First-principles data

PW91 run on HfTi3Si4 (#11) (remark: doubtful: it includes the strain energy of another functional's geometry) finished: configurational energy relative to the ordered Pm structure containing 30% unlike pairs = 2.826 meV per atom